MACE-MPA-0 (machine-learned potential) gives a neutral B vacancy (next to 3 N) in B6PN5 in P31m (36-atom cell, from the pure elements) an energy of formation of 1.73 eV.
RPBE gives the Ba1 S2 (001) surface in Cmcm, orthorhombic (thickness t = 15.0 Å) (remark: doubtful: it includes the strain energy of another functional's geometry) a surface energy per unit area of 0.24 J/m^2.
optB88-vdW predicts that Ga1 In1 P1 Sb1 in Cm, monoclinic (remark: doubtful: it includes the strain energy of another functional's geometry) has a formation energy of -0.11 eV per atom.
DFT (PBE) gives Zr substituting for Hf (Zr_{Hf}) in Co7 Ge6 Hf4 in Im-3m, cubic (12.5% Zr-doped) a lattice parameter a of 7.844 Å, a mean dopant–neighbour distance over the 12 closest atoms of 2.807 Å and an atomic volume change ΔΩ/Ω0 of 0.211 %.
MACE-MPA-0 (machine-learned potential) gives the Ge5 S1 Te4 (010) surface in Cm, monoclinic (thickness t = 4.1 Å) a surface energy per unit area of 0.16 J/m^2.
rev-vdW-DF2 gives a two-dimensional (2D) nanosheet of Br1 Ge1 I1 in P3m1, trigonal (2-layer slab) (remark: doubtful) a CBM depth below vacuum of 3.87 eV.
HSE06@PBE predicts that the (010) surface of Ge2N2O in Cmc21 (8.8 Å film) has a theoretical min. direct gap of 2.905 eV.
DFT (PBE) gives H substituting for C (H_{C}) (site 1 of 3) in C7 Si1 in P-42m, tetragonal (+0.8% biaxial strain in the (001) plane, 1/28 doping) a lattice parameter a of 3.842 Å, a c-axis length of 3.760 Å, a mean dopant–neighbour distance over the 4 closest atoms of 1.757 Å and an atomic volume change ΔΩ/Ω0 of -1.051 %.
When Mg1 O1 (Fm-3m) is measured, the electron affinity is 0.85 eV. DFT (PBE) predicts that the Mg1 O1 (110) surface (thickness t = 22.3 Å) has a CBM depth below vacuum of 2.42 eV.
PBE+D3(BJ) predicts that Ga1 In1 Se2 in R3m, rhombohedral (remark: without LO-TO splitting) has a highest-frequency Γ mode without LO–TO splitting of 264 cm^-1.
DFT-LDA gives the (11-20) surface of Y2C electride in R-3m (3.6 Å film) a DOS within ~0.2 eV of EF of 0.962 states/eV per atom.
PET-OMat-S (machine-learned potential) gives the Nb1 P2 Ta1 (100) surface in Imm2, orthorhombic (thickness t = 8.3 Å) a surface energy per unit area of 2.59 J/m^2.